DFT results

[optB88-vdW on rev-vdW-DF2 geometries] bare monoclinic HfO2(-111), ordered monolayer of the thiol C2H6S (R-SH → RS* + H*, R = ethyl, H* on a surface anion) (remark: not checked against measurements; a small difference, which magnifies errors; at one density or more, protons moved, so the layer isn't quite the equation's product): reaction energy per added molecule (on going from 2.29 to 4.58 per nm², negative if favourable) = -1.1 eV
[optB88-vdW//r2SCAN+rVV10] pristine Cu(111), inhibitor layer of CF3COOH (bound by CF3COOH → C2O2F3* + ½ H2), cell footprint 1.48 nm² (remark: r2SCAN+rVV10 missed its lab check on layers' densities and losses): reaction energy per added molecule (from 4 to 4.7 per nm²) = -0.88 eV, reaction energy per added molecule (from 4.7 to 5.4 per nm²) = -0.67 eV, reaction energy per added molecule (from 5.4 to 6.1 per nm²) = -0.85 eV, reaction energy per added molecule (from 6.1 to 6.7 per nm²) = 2.45 eV
[rev-vdW-DF2//r2SCAN+rVV10] amorphous SiO2 with 4.1 F per nm², inhibitor layer of (dimethylamino)trimethylsilane (bound by SiMe3(NMe2) → SiC3H9* + C2H6N*, opening a bond of the surface), 1.45 nm² cell (remark: r2SCAN+rVV10 missed its lab check on layers' densities and losses; one more molecule would fit; one patch of a glass that a learned potential made; sensitive to the site; the slab has a lower form; this layer may not form): reaction energy per added molecule (from 0 to 0.7 per nm²) = -2.08 eV, reaction energy per added molecule (from 0.7 to 1.4 per nm²) = -0.58 eV
[r2SCAN+rVV10] bare Ru(0001), inhibitor layer of benzotriazole (bound by benzotriazole → C6H5N3*), 1.57 nm² cell (remark: this method missed its lab check on layers' densities and losses): reaction energy per added molecule (from 0 to 0.6 per nm²) = -4.78 eV, reaction energy per added molecule (from 0.6 to 1.3 per nm²) = -4.36 eV, reaction energy per added molecule (from 1.3 to 1.9 per nm²) = -3.46 eV, reaction energy per added molecule (from 1.9 to 2.5 per nm²) = -2.37 eV
[r2SCAN+rVV10] bare Mo(110), inhibitor layer of methanesulfonic acid (bound by MeSO3H → CH3SO3* + ½ H2), 1.54 nm² cell (remark: this method missed its lab check on layers' densities and losses): reaction energy per added molecule (from 0 to 0.7 per nm²) = -2.76 eV, reaction energy per added molecule (from 0.7 to 1.3 per nm²) = -2.75 eV, reaction energy per added molecule (from 1.3 to 2 per nm²) = -2.81 eV, reaction energy per added molecule (from 2 to 2.6 per nm²) = -2.66 eV, reaction energy per added molecule (from 2.6 to 3.3 per nm²) = -2.75 eV, reaction energy per added molecule (from 3.3 to 3.9 per nm²) = -2.81 eV